the reaction cyclo[C(CHO)CHCHCHCH]* + O* → cyclo[C(CO)CHCHCHCH]* + OH* on Rh(100)
functional: rev-vdW-DF2
length of the breaking C-H bond in the transition state: 1.42 angstrom
transition-state H–O distance for the bond being formed: 1.19 angstrom
magnitude of the TS imaginary frequency with the slab atoms held fixed: 1331 cm-1
net Bader charge of the adsorbate at the transition state: -1.08 e
ΔZPE‡ (forward): -0.12 eV

bond scission in HCO* yielding CO* + H* on Si-terminated HfSi(210) (axes chosen so that b < c < a)
functional: rev-vdW-DF2
length of the breaking C-H bond in the transition state: 1.50 angstrom
magnitude of the TS imaginary frequency with the slab atoms held fixed: 838 cm-1
net Bader charge of the adsorbate at the transition state: -1.09 e
ΔZPE‡ (forward): -0.13 eV